First-principles data

formula  symmetry  system  theory  remark  me* [m_0]
Sc2S2BrI  Pmm2  sheet, 1 layer  r2SCAN+D3(BJ)  doubtful  0.95
BiTe2  C2/m  two-dimensional crystal, number of layers: 3  HSE06+D3(BJ)  doubtful  0.39
MoWSSe3  P21/m  two-dimensional crystal, number of layers: 2  r2SCAN+D3(BJ)-ATM  doubtful  0.83
Ti2N2O  Cmc21  -  r²SCAN  -  0.92
V2Sr2BaO8  R3m  -  r²SCAN  -  2.19
PdNaKSe2  Cmc21  -  GGA-PBEsol  -  0.56
LiCs2Sb  Cmcm  -  HISS  -  0.22
SnMgCs2  Cmcm  -  vdW-DF  doubtful: the gap is so narrow that the bands may be inverted  0.13
SnCdSCl2  Cmcm  two-dimensional crystal, number of layers: 2  r²SCAN  -  0.59
ordered Cs0.2Rb0.8Br  I4/mmm  -  GGA-PBEsol  -  0.37
NaLa2TlSe2S2  P2/m  -  MN15-L  -  0.67
Ga4BaO7  P63/m  -  HISS  -  0.35
ordered PbS0.75Se0.25  Pmmn  -  r²SCAN  doubtful  0.17
PdCsO6I  P312  -  HSE12+SOC  -  1.93
Cs4RhO4  C2/m  -  AM05  doubtful  3.25
Mn2CsFrBr6  P-6m2  -  LDA+U  not the ground state  1.20
Li2TeI6  R-3  two-dimensional crystal, 1-layer slab  rVV10  doubtful  2.11
NaBH3  P-1  -  r2SCAN+D3(BJ)  -  0.65
Ga2BaO4  P6322  -  SOGGA11  -  0.44
SrRa2Po3  P-3m1  -  HSE  -  0.35
BaHBrCl  Pm  -  r²SCAN  doubtful  0.60
ordered K1.5Na0.5O  P-3m1  -  HSE  -  0.48
Ag2ZnMgCs2S4  C222  -  optB88-vdW  -  0.37
Ga3AlMn3YO12  R-3  -  r²SCAN  not the ground state; doubtful  7.29
AgK4Cl5  I4  -  r²SCAN  -  0.51
SnHf3S8  P2/m  -  r2SCAN+rVV10  -  0.44
Cs3TlCd2Ti2O8  P-4  -  r²SCAN  -  0.72
NbTa2SbO10  Pm  -  GGA-PBEsol  doubtful  1.19
AlZnAsSe  R3m  -  LAK  -  0.17
Ga3AlP2As2  P-1  -  r²SCAN  -  0.23
Tl2MgSiTe4  I-42m  -  r2SCAN+SOC  -  0.45
SnZnGeO5  C2/c  -  LAK  -  0.29